Calculated properties

With HSE06 on r²SCAN geometries, we obtain for an O atom (bonded to 1 In, 1 Ga and 2 Zn; 3.59 Å from the defect) at an O vacancy (charge +2; the missing O was bonded to 2 In and 2 Zn; nearest metals Zn at 1.9 Å, Zn at 2.3 Å, In at 2.3 Å, In at 3.0 Å and Zn at 3.3 Å) in low-density a-InGaZnO4 model with ρ = 4.75 g·cm⁻³ (remark: such values missed their lab check; a learned potential made the glass; the structure isn't a minimum in HSE06; includes a lasting rearrangement of the glass) a quadrupole coupling C_Q of ¹⁷O of 4.26 MHz.